Simulation summary

compound  case  theory  remark  result
low-cristobalite SiO2 (101) facet terminated by single silanols at 4.9/nm²  C atom (in C9H17N2O3Ti; bonded to H and 2 C; C-C 1.34 to 1.47 Å) of the adsorbed product of the step O-Ti(C5H5)(NMe2)2* + O3 → O-Ti(NMe2)2(C5H5O3)* (earlier: TiCp(NMe2)3 binds at O-H and loses NMe2 as HNMe2), surface concentration Γ = 0.61 nm⁻²  PBEsol ΔSCF on r2SCAN+rVV10 geometries  not checked against measurements; the product may have lower forms  core-level C 1s binding-energy shift (relative to C bonded to H, 2 C and Ti in gaseous TiCp(NMe2)3) 0.61 eV
hydroxylated α-Al2O3(0001), with 15.3 bridging OH per nm²  C atom (in a molecule with no bond to the surface; bonded to 2 H, C and Ru; one of 2 alike) of intact adsorbed tricarbonyl(2,3-dimethylbutadiene)ruthenium, coverage 0.73 per nm²  HSE06 ΔSCF on r2SCAN+rVV10 geometries  not checked against measurements  core-level C 1s binding-energy shift (relative to C bonded to 2 H, C and Ru in gaseous Ru(dmbd)(CO)3) -1.29 eV